First-principles data

Crystal & Case & Method & Remark & Result \\
\hline
gaseous GaF(OH) & name: fluoro(hydroxo)gallium & binary-encounter-Bethe (BEB) theory on Hartree-Fock orbitals with an ωB97M-V threshold & not checked against measurements & total electron ionization (EI) cross-section maximum 5.42 Å²; electron energy E$_{max}$ at peak ionization cross section 102 eV \\
gaseous ScBr3 & name: scandium tribromide & binary-encounter-Bethe (BEB) theory on Hartree-Fock orbitals with an ωB97M-V threshold & not checked against measurements; Hartree-Fock's electronic state may differ from DFT's & total electron ionization (EI) cross-section maximum 14.7 Å²; electron energy E$_{max}$ at peak ionization cross section 63 eV \\
gaseous SiH(NEt2) & name: (diethylamido)hydridosilicon & binary-encounter-Bethe (BEB) theory on Hartree-Fock orbitals with an ωB97M-V threshold & not checked against measurements & total electron ionization (EI) cross-section maximum 16.5 Å²; electron energy E$_{max}$ at peak ionization cross section 70 eV \\
gaseous La(SiH3)3 & name: tris(silyl)lanthanum & binary-encounter-Bethe (BEB) theory on Hartree-Fock orbitals with an ωB97M-V threshold & not checked against measurements; Hartree-Fock's electronic state may differ from DFT's & total electron ionization (EI) cross-section maximum 20.4 Å²; electron energy E$_{max}$ at peak ionization cross section 56 eV \\
gaseous OsF2 & name: osmium difluoride & binary-encounter-Bethe (BEB) theory on Hartree-Fock orbitals with an ωB97M-V threshold & not checked against measurements; Hartree-Fock's electronic state may differ from DFT's & total electron ionization (EI) cross-section maximum 6.71 Å²; electron energy E$_{max}$ at peak ionization cross section 100 eV \\
gaseous RuO4 & name: ruthenium tetroxide & binary-encounter-Bethe (BEB) theory on Hartree-Fock orbitals with an ωB97M-V threshold & not checked against measurements; its ionization threshold is unsure; Hartree-Fock's electronic state may differ from DFT's & total electron ionization (EI) cross-section maximum 8.55 Å²; electron energy E$_{max}$ at peak ionization cross section 104 eV \\
gaseous Ir(hfac)(C2H4)2 & name: bis(ethylene)(hexafluoroacetylacetonato)iridium & binary-encounter-Bethe (BEB) theory on Hartree-Fock orbitals with an ωB97M-V threshold & not checked against measurements; Hartree-Fock's electronic state may differ from DFT's & total electron ionization (EI) cross-section maximum 30.6 Å²; electron energy E$_{max}$ at peak ionization cross section 94 eV \\
gaseous Nb(OEt) & name: ethoxoniobium & binary-encounter-Bethe (BEB) theory on Hartree-Fock orbitals with an ωB97M-V threshold & not checked against measurements; Hartree-Fock's electronic state may differ from DFT's & total electron ionization (EI) cross-section maximum 12.9 Å²; electron energy E$_{max}$ at peak ionization cross section 70 eV \\
gaseous B(OiPr)3 & name: triisopropoxyborane & binary-encounter-Bethe (BEB) theory on Hartree-Fock orbitals with an ωB97M-V threshold & not checked against measurements & total electron ionization (EI) cross-section maximum 29.2 Å²; electron energy E$_{max}$ at peak ionization cross section 82 eV \\
gaseous MoSF3 & name: trifluorosulfidomolybdenum & binary-encounter-Bethe (BEB) theory on Hartree-Fock orbitals with an ωB97M-V threshold & not checked against measurements; Hartree-Fock's electronic state may differ from DFT's & total electron ionization (EI) cross-section maximum 9.25 Å²; electron energy E$_{max}$ at peak ionization cross section 98 eV \\
gaseous NH2 & name: amino radical & binary-encounter-Bethe (BEB) theory on Hartree-Fock orbitals with an ωB97M-V threshold & not checked against measurements & total electron ionization (EI) cross-section maximum 2.49 Å²; electron energy E$_{max}$ at peak ionization cross section 84 eV \\
gaseous AlMe2(Me-amd) & name: (N,N'-dimethylacetamidinato)dimethylaluminium & binary-encounter-Bethe (BEB) theory on Hartree-Fock orbitals with an ωB97M-V threshold & not checked against measurements & total electron ionization (EI) cross-section maximum 22.7 Å²; electron energy E$_{max}$ at peak ionization cross section 74 eV \\
gaseous SnMe2(NH2) & name: amidodimethyltin & binary-encounter-Bethe (BEB) theory on Hartree-Fock orbitals with an ωB97M-V threshold & not checked against measurements & total electron ionization (EI) cross-section maximum 12.8 Å²; electron energy E$_{max}$ at peak ionization cross section 67 eV \\
gaseous AlMe2(SH) & name: dimethyl(sulfanyl)aluminium & binary-encounter-Bethe (BEB) theory on Hartree-Fock orbitals with an ωB97M-V threshold & not checked against measurements & total electron ionization (EI) cross-section maximum 12.9 Å²; electron energy E$_{max}$ at peak ionization cross section 65 eV \\
gaseous PH2(iPr) & name: isopropylphosphine & binary-encounter-Bethe (BEB) theory on Hartree-Fock orbitals with an ωB97M-V threshold & not checked against measurements & total electron ionization (EI) cross-section maximum 12.4 Å²; electron energy E$_{max}$ at peak ionization cross section 70 eV \\
gaseous Cu(PMe3) & name: (trimethylphosphine)copper & binary-encounter-Bethe (BEB) theory on Hartree-Fock orbitals with an ωB97M-V threshold & not checked against measurements; Hartree-Fock's electronic state may differ from DFT's & total electron ionization (EI) cross-section maximum 15.2 Å²; electron energy E$_{max}$ at peak ionization cross section 74 eV \\
gaseous FeBr & name: iron monobromide & binary-encounter-Bethe (BEB) theory on Hartree-Fock orbitals with an ωB97M-V threshold & not checked against measurements; Hartree-Fock's electronic state may differ from DFT's; a ground state's spin is unsure & total electron ionization (EI) cross-section maximum 8.00 Å²; electron energy E$_{max}$ at peak ionization cross section 58 eV \\
gaseous GaH(PH3) & name: hydrido(phosphine)gallium & binary-encounter-Bethe (BEB) theory on Hartree-Fock orbitals with an ωB97M-V threshold & not checked against measurements & total electron ionization (EI) cross-section maximum 9.13 Å²; electron energy E$_{max}$ at peak ionization cross section 58 eV \\
gaseous Mn(MeCp)(CO)3 & name: tricarbonyl(methylcyclopentadienyl)manganese & binary-encounter-Bethe (BEB) theory on Hartree-Fock orbitals with an ωB97M-V threshold & not checked against measurements; its ionization threshold is unsure; Hartree-Fock's electronic state may differ from DFT's & total electron ionization (EI) cross-section maximum 23.7 Å²; electron energy E$_{max}$ at peak ionization cross section 87 eV \\
gaseous SiHFCl & name: chlorofluorosilyl radical & binary-encounter-Bethe (BEB) theory on Hartree-Fock orbitals with an ωB97M-V threshold & - & total electron ionization (EI) cross-section maximum 7.02 Å² \\
gaseous B(OMe) & name: methoxoboron & binary-encounter-Bethe (BEB) theory on Hartree-Fock orbitals with an ωB97M-V threshold & not checked against measurements & total electron ionization (EI) cross-section maximum 5.93 Å²; electron energy E$_{max}$ at peak ionization cross section 78 eV \\
gaseous SbO & name: antimony monoxide & binary-encounter-Bethe (BEB) theory on Hartree-Fock orbitals with an ωB97M-V threshold & not checked against measurements & total electron ionization (EI) cross-section maximum 5.63 Å²; electron energy E$_{max}$ at peak ionization cross section 63 eV \\
gaseous AsH2(OiPr) & name: isopropoxyarsine & binary-encounter-Bethe (BEB) theory on Hartree-Fock orbitals with an ωB97M-V threshold & not checked against measurements & total electron ionization (EI) cross-section maximum 13.5 Å²; electron energy E$_{max}$ at peak ionization cross section 74 eV \\
gaseous Y(OMe) & name: methoxoyttrium & binary-encounter-Bethe (BEB) theory on Hartree-Fock orbitals with an ωB97M-V threshold & not checked against measurements; Hartree-Fock's electronic state may differ from DFT's & total electron ionization (EI) cross-section maximum 10.3 Å²; electron energy E$_{max}$ at peak ionization cross section 56 eV \\